gas-phase reaction InMe2(NiPr2) → InHMe2 + iPrN=CMe2 by transition-state theory on r²SCAN-D4//PBE0-D3(BJ) (remark: not checked against measurements) → log10(k∞/s⁻¹) at 200 °C 1.5
gas-phase reaction InH2(SiH3) → InH + SiH4 by transition-state theory on PBE0-D3(BJ) (remark: not checked against measurements) → log10(k∞/s⁻¹) at 200 °C -2.7, log10(k∞/s⁻¹) at 300 °C -0.1, log10(k∞/s⁻¹) at 400 °C 1.8
gas-phase reaction TaCl4(NHMe) → TaHCl4 + HN=CH2 by transition-state theory on r²SCAN-D4//PBE0-D3(BJ) (remark: not checked against measurements; the saddle lies below the separated products) → log10(k∞/s⁻¹) at 400 °C -1.6
gas-phase reaction In(OiPr) → InH + Me2CO by transition-state theory on CCSD(T)//ωB97M-V (remark: not checked against measurements; the saddle lies below the separated products) → log10(k∞/s⁻¹) at 200 °C -1.0, log10(k∞/s⁻¹) at 300 °C 1.5
gas-phase reaction AlMe2(NiPr2) → AlHMe2 + iPrN=CMe2 by transition-state theory on ωB97M(2)//PBE0-D3(BJ) (remark: not checked against measurements; the saddle lies below the separated products) → log10(k∞/s⁻¹) at 200 °C -1.7, log10(k∞/s⁻¹) at 300 °C 1.0, log10(k∞/s⁻¹) at 400 °C 2.9